DFT (PBEsol) predicts that Be/Ge co-doped zinc-blende AlN (16.7% Be and 16.7% Ge, as fractions of cation sites) (stress-free, one quasi-random Al32Be8Ge8N48 cell) (remark: not checked against measurements) has a lattice constant a of 4.325 angstrom.

DFT (PBEsol) predicts that layered hexagonal AlN co-doped with 16.7 cat% Mg and 16.7 cat% Ti, held flat (clamped to the wurtzite phase's (0001) plane at -1% biaxial strain, one quasi-random Al32Mg8Ti8N48 cell) (remark: not checked against measurements) has a lattice constant a of 3.161 angstrom and a unit-cell parameter c of 4.444 angstrom.

DFT-LDA predicts that lanthanum-doped, cation-deficient ZnO, hexagonal BN-like polymorph with planarity enforced, 8.33% dopant and 4.17% compensating vacancies on cation sites (stress-free, one quasi-random Zn42La4O48 cell) (remark: not checked against measurements) has a lattice constant a of 3.402 angstrom and a unit-cell parameter c of 4.538 angstrom.

DFT-LDA gives Ruddlesden-Popper Sr5Ti4O13 supercell of 2 formula units with 2 Al for Ti and 1 O vacancy (lowest arrangement found, stress-free, space group C2, the ideal Ruddlesden-Popper cell's axes a ≤ b) (remark: not checked against measurements) an a of 3.809 angstrom, a b lattice parameter of 3.809 angstrom, a c-axis length of 35.539 angstrom, a volume per formula unit of 257.83 Å3 and a mean interoctahedral B–X–B bond angle of 171.0 °.

r2SCAN+rVV10 gives layered hexagonal AlN co-doped with 4.17 cat% Zn and 4.17 cat% Ge, held flat (stress-free, one quasi-random Al44Zn2Ge2N48 cell) (remark: not checked against measurements) a lattice constant a of 3.292 angstrom and a unit-cell parameter c of 4.177 angstrom.

DFT (PBEsol) gives zinc blende Al0.67Sc0.33N with Zn on 2.08% of the cation sites and Hf on 2.08% of the cation sites (stress-free, one quasi-random Al30Sc16HfZnN48 cell) (remark: not checked against measurements) a lattice constant a of 4.548 angstrom.